formula	space group	system	lab value	method	remark	result
CO6Si2	C222	-	-	r2SCAN meta-GGA	-	calculated smallest direct gap 6.827 eV
AgPo2Y	Fd-3m	-	-	DFT-LDA	doubtful: it includes the strain energy of another functional's geometry	formation energy from the elements -0.51 eV per atom
MnS	I-4m2	-	MnS (NaCl type, Fm-3m): Debye temperature = 299 K (298 K, diffraction, X-ray Debye-Waller factors)	PET-OMat-S (machine-learned potential)	doubtful	shear modulus (VRH average) 16.96 GPa; VRH Young's modulus 46.21 GPa; Hill-averaged Poisson ratio 0.362; polycrystalline longitudinal elastic wave velocity vl 4.960 km/s; aggregate shear-wave velocity VS 2.304 km/s; elastic Debye temperature θD 273.2 K
AsHSr	R3m	-1.5% (0001) biaxial strain	-	r2SCAN-L	-	harmonic average of the effective mass of holes over crystal directions 0.303 m_e; median optical transition energy E_med 4.332 eV; energy relative to the unstrained structure 2.659 meV atom⁻¹; average in-plane stress (σxx + σyy)/2 (tensile > 0) -1.186 GPa